Simulation summary

Task: estimate the r2SCAN meta-GGA result for one impact of a neutral 50 eV Ar atom on initially clean Si(100)-p(2×2) buckled-dimer surface with F at a coverage of 13.5 × 10¹⁴ cm⁻² (normal impact, aimed 0.1 Å from the top Si atom, perpendicular distances of the path 1.30 Å to F 0.8 Å above the top and 1.50 Å to F 0.6 Å above the top, slab temperature 0 K, at the largest force on the projectile) (remark: not checked against measurements; one trajectory, not a mean).
Answer: E_pot relative to the resting slab plus the isolated projectile 25.52 eV

Q: What does HSE06 ΔSCF on r2SCAN+rVV10 geometries give for a C atom (in CH3; bonded to 3 H, and to O of the surface) of reacted AlMe2(OiPr) (split into C4H10AlO (on Cu and O) and CH3 (on O)) on clean Cu2O(111) slab (surface coverage 0.81 nm⁻²) (remark: its lab check passed, but had no case like this; another termination may be more stable; the surface is metastable, as it has a lower form; includes a rearrangement of the slab; other products may be lower; less sure, as electrons probably drifted into a level that the hole pulls down)?
A: The binding energy Eb of the carbon 1s level with respect to the vacuum level of the surface without adsorbates (calibrated to one measured line) is 291.47 eV.

Q: What does r2SCAN+rVV10 give for the reaction Al(CH3)2* → AlCH3* + CH3* (decomposition of an adsorbed fragment; the group's CH3 moves to a surface Ge atom that is three or more bonds from its site, and its Al atom bonds to a surface Ge atom that is two bonds from its site) at the two atoms of one dimer (Ge-Al(CH3)2 and Ge-CH3) on otherwise clean Ge(001)-(2×1) surface (surface cell area 2.56 nm²)?
A: The transition-state interatomic distance of the C–Ge bond made in the reaction is 2.04 angstrom, the transition-state interatomic distance of the Al–Ge bond made in the reaction is 3.64 angstrom, the TS bond length of the Al–C bond that is cleaved is 2.79 angstrom and the lower bound on the imaginary frequency of the transition state is 57 1/cm.

Task: estimate the r2SCAN + harmonic transition-state theory result for a Si dangling bond (backed by two Si and one Ge, a model of the Pb1 centre) near the interface of SiO2/Si0.75Ge0.25(001) strained to Si (1.0 Å into the Si0.75Ge0.25 from interface 1, total charge 0, reaction: Si-H + NH3 → Si-NH2 + H2) (remark: one path at one site in one model; the bonds that change differ from those named; an end point may not be fully relaxed; only H's modes are counted, with one too many at the saddle; no tunnelling; not checked against measurements).
Answer: hydrogen/deuterium rate ratio of the forward reaction at 125 °C 1.4, hydrogen/deuterium rate ratio of the forward reaction at 400 °C 1.2, hydrogen-to-deuterium isotope effect on the backward reaction rate at 125 °C 0.6 and hydrogen-to-deuterium isotope effect on the backward reaction rate at 400 °C 0.9

Task: estimate the r2SCAN+rVV10 on rescaled rev-vdW-DF2 geometries result for substitutional Sc at a site 1.2 Å below the Rh(110) surface (remark: the same calculation in rev-vdW-DF2 missed its lab check on pure metals).
Answer: substitution energy of Sc for Rh relative to bulk Sc and bulk Rh -2.62 eV

Q: What does harmonic transition-state theory on rev-vdW-DF2 give for the elementary step AlH(CH3)2I* → AlH(CH3)2* + I* on the Al/Cu-terminated η2-CuAl(001) surface, with cell axes ordered b < c < a (remark: this method missed its lab check on barriers)?
A: The log10(kf/s⁻¹) at 200 °C is 8.2, the log10(kf/s⁻¹) at 300 °C is 8.9, the log10(kf/s⁻¹) at 400 °C is 9.4 and the log₁₀(k_−1/s⁻¹), reverse step, per site with θ = 1 for each reacting adsorbate, T = 300 °C is 7.7.

Q: What does DD-r2SCAN give for In on Hf's site next to Nb on Hf's site in monoclinic HfO2 (P21/c) (in its lowest form at each charge) (remark: not checked against measurements)?
A: The V_rel (q = 0) is -0.6 Å3, the dE_f/dε for biaxial strain in the (001) plane, tension positive, q = 0 is 45 meV/% and the formation energy change per unit tensile strain under [100] uniaxial stress, defect charge 0 is 11 meV/%.

Q: What does HSE06 hybrid DFT give for substitutional magnesium on the silicon site paired with potassium in an interstitial position (Mg_Si–K_i) in alpha-quartz silicon dioxide (charge 0, spin 1/2, about C1 symmetry, nucleus: Si with 4 O at 1.60 to 1.63 Å, 1.63 Å from the atom with the most spin) (remark: HSE06, which gave the structure, may spread the hole too far; the isotropic part lacks core polarization)?
A: The isotropic HFCC of ²⁹Si is 25.2 MHz and the ²⁹Si anisotropic HFCC A_aniso (A∥ = A_iso + 2A_aniso) is -0.99 MHz.

Q: What does DD-r2SCAN give for an oxygen vacancy defect (Vac_O) in rutile (titania) (spin-polarized, total moment 0 μB at charge state +2 and 1 μB at charge state +1) (remark: depends on the cell's size; such values missed their lab check)?
A: The reorganization energy in charge state +2, from the optimized geometry of charge state +1 is 0.82 eV, the SHR in charge state +2, from the geometry of charge state +1 is 16, the effective vibrational energy ħΩ of the charge +2 state along the +2/+1 configuration coordinate is 44 meV and the effective vibrational energy ħΩ of the charge +1 state along the +2/+1 configuration coordinate is 38 meV.

Q: What does rev-vdW-DF2 give for O3 on an initially clean (100) surface of TiC (adsorbed as the whole molecule, 0.82 per square nanometre) (remark: the same calculation in r2SCAN+rVV10 missed its lab check; at best metastable, as a reacted form is lower in r2SCAN+rVV10)?
A: The adsorbate binding energy Eb (more negative = stronger binding) is -2.22 eV.

Q: What does binary-encounter-Bethe (BEB) theory on Hartree-Fock orbitals with an ωB97M-V threshold give for gaseous SiH3(hmds) (name: (bis(trimethylsilyl)amino)silane) (remark: this method missed its lab check)?
A: The peak electron-impact TICS is 29.0 Å².

Task: estimate the r2SCAN on HSE06 geometries result for substitutional palladium on the gallium site (Pd_Ga) in wurtzite gallium(III) nitride (P63mc) (charge +1, spin 1, about C3v symmetry, nucleus: Ga with 4 N at 1.93 to 1.94 Å, 3.24 Å from the atom with the most spin, mean of 6 alike).
Answer: ⁶⁹Ga quadrupole coupling constant 7.16 MHz and spin density integrated over the atom's Voronoi cell 0.005 electrons

Q: What does rev-vdW-DF2 give for the reaction CCHCHCHCCHCHC* + O* → CCHCHCCCHCHC* + OH* on Pt(111)?
A: The stretched C-H bond length in the TS geometry (bond breaking) is 1.19 angstrom, the H-O bond length in the transition state (forming bond) is 1.52 angstrom, the TS imaginary mode frequency with a frozen slab (absolute value) is 225 1/cm, the transition-state net Bader charge of the adsorbate is -0.84 e and the zero-point energy contribution to the forward activation barrier is -0.08 eV.

Task: estimate the r2SCAN-D4/SMD//B3LYP-D4 with 12 explicit outer waters result for the 0/−1 couple [WOCl(OH)2(H2O)2]/[WCl(OH)4(H2O)]⁻ in water (remark: the method's mean absolute error on like measurements is 0.30 V).
Answer: standard reduction potential vs. SHE -1.10 V

Task: estimate the r2SCAN+rVV10//rev-vdW-DF2 result for Ni(CH2CHCH2)(CH2CCH2) on δ-Ni2Si(100) in the b < a < c setting, Ni-terminated, precovered with SiCl (8.6 nm⁻²) (1.05 nm² surface supercell) (remark: the same calculation in rev-vdW-DF2 missed its lab check on clean surfaces; the surface itself rearranges; the layer rearranges into a lower form than its reference; an adsorbed state may be short-lived; it binds differently on the clean surface).
Answer: E_ads − E_ads(clean surface), positive if weaker 3.61 eV

Q: What does PW6B95-D3(BJ)//ωB97X-D3(BJ) give for the vapor-phase ligand metathesis of Hf(CH3O)(CH3)3 with Al(CH3)3 giving Hf(CH3)4 and Al(CH3O)(CH3)2 (remark: not checked against measurements)?
A: The 298 K reaction enthalpy is 53.1 kJ/mol.